First-principles data

Compound & Functional & Remark & per-path rate constant for hopping in the lowest-barrier direction at 25 °C [s⁻¹] & per-path rate constant for hopping in the lowest-barrier direction at 100 °C [s⁻¹] & per-path rate constant for hopping in the lowest-barrier direction at 250 °C [s⁻¹] & per-path rate constant for hopping in the lowest-barrier direction at 400 °C [s⁻¹] \\
\hline
lone copper atom on rhodium (111) carrying 25% of a monolayer of nitrogen & transition-state theory on r2SCAN+rVV10 with PBEsol's prefactor & not checked against measurements; the slab's magnetism may be an artefact; the added element's arrangement is assumed & 1.4e+08 & 1e+09 & 9.9e+09 & 3.5e+10 \\